{"formula": "HfVW", "sg": "Imma", "xc": "DFT-r2SCAN", "nearest neighbours (V–W) [Å]": 2.62, "nearest neighbours (Hf–V) [Å]": 3.07}
{"formula": "CoGe₇Y₃", "sg": "Amm2", "xc": "DFT-r2SCAN", "reflectance (450 nm) [%]": 57, "reflectance (550 nm) [%]": 57, "reflectance (633 nm) [%]": 59, "reflectance (650 nm) [%]": 59}
{"formula": "NbTa₁₁", "sg": "Cmmm", "xc": "DFT-r2SCAN", "interband ε2 (0.5 eV)": 16, "interband ε2 (0.75 eV)": 6.9, "interband ε2 (1 eV)": 6.4, "interband ε2 (1.25 eV)": 7.4, "interband ε2 (1.5 eV)": 7.2, "interband ε2 (2 eV)": 5.9}
{"formula": "BiCl₆CsGe", "sg": "P312", "xc": "r2SCAN+rVV10", "formation energy [eV/atom]": -1.37}
{"formula": "tungsten digermanide", "sg": "I4/mmm", "xc": "DFT-r2SCAN", "electrons per atom (filled shells, W 5d)": 5.3, "band centre from the Fermi level (filled shells, W 5d) [eV]": -2.93, "electrons per atom (filled shells, Ge 4s)": 1.3, "band centre from the Fermi level (filled shells, Ge 4s) [eV]": -9.25, "electrons per atom (filled shells, Ge 4p)": 2.6, "band centre from the Fermi level (filled shells, Ge 4p) [eV]": -4.76}
{"formula": "La6In5Sb", "sg": "Immm", "xc": "DFT-r2SCAN", "formation energy [eV/atom]": -0.72}
{"formula": "CaNiP2O7", "sg": "P-1", "xc": "r2SCAN+U", "bulk over shear modulus": 1.79, "longitudinal sound speed [km/s]": 6.44, "transverse sound speed [km/s]": 3.65, "mean sound speed [km/s]": 4.05, "Debye temperature [K]": 538, "minimum lattice thermal conductivity [W/(m K)]": 1.5}
{"formula": "Br₆Cl₂CoLi₆", "sg": "R3̄m", "xc": "r2SCAN+U", "electrons per atom (filled shells, Co 3d)": 7.3, "band centre from the valence band top (filled shells, Co 3d) [eV]": -3.28, "electrons per atom (filled shells, Br 4p)": 5.7, "band centre from the valence band top (filled shells, Br 4p) [eV]": -1.80, "electrons per atom (filled shells, Cl 3p)": 5.8, "band centre from the valence band top (filled shells, Cl 3p) [eV]": -1.94}
{"formula": "PdSr₂Zn₃", "sg": "Pmm2", "xc": "DFT-r2SCAN", "elastic constant (C44) [GPa]": 15.9, "elastic constant (C55) [GPa]": 18.3, "elastic constant (C66) [GPa]": 17.9}
{"formula": "CuO₁₀P₂V₂", "sg": "P2₁/c", "xc": "r2SCAN+U shifted to the HSE06 gap", "refractive index at 589 nm (at 18° from a)": 1.86, "refractive index at 589 nm (along b)": 1.94, "refractive index at 589 nm (at 20° from c)": 2.09}
{"formula": "Ca2Pd4ZnSn3", "sg": "P-4m2", "xc": "DFT-r2SCAN", "reflectance (450 nm) [%]": 51, "reflectance (550 nm) [%]": 61, "reflectance (633 nm) [%]": 69, "reflectance (650 nm) [%]": 70}
{"formula": "Al₂AuIr₂MnTi₂", "sg": "P4̄m2", "xc": "DFT-r2SCAN", "reflectance (450 nm) [%]": 53, "reflectance (550 nm) [%]": 54, "reflectance (633 nm) [%]": 49, "reflectance (650 nm) [%]": 48}
{"formula": "B₄FeGd", "sg": "Pbam", "xc": "DFT-r2SCAN", "elastic constant (C11) [GPa]": 493, "elastic constant (C12) [GPa]": 65.5, "elastic constant (C13) [GPa]": 69.3, "elastic constant (C22) [GPa]": 487, "elastic constant (C23) [GPa]": 74.9, "elastic constant (C33) [GPa]": 348}
{"formula": "Br₇FTl₃", "sg": "Cm", "xc": "r2SCAN+rVV10", "magnetisation [T]": 0.030, "spin polarisation at Fermi level [%]": 34}
{"formula": "Mg₆O₈Zr", "sg": "Fm3̄m", "xc": "r2SCAN shifted to the HSE06 gap", "onset of direct absorption at 10 per μm [eV]": 6.62, "direct absorption at 589 nm [per μm]": 0.00, "efficiency of an ideal solar cell 0.5 μm thick by direct absorption [%]": 0.0}
{"formula": "GdRb₂S₄Y", "sg": "P3̄m1", "xc": "r2SCAN+rVV10", "mean Bader charge (Rb) [e]": 0.80, "mean Bader charge (Gd) [e]": 1.94, "mean Bader charge (Y) [e]": 2.04, "mean Bader charge (S) [e]": -1.39}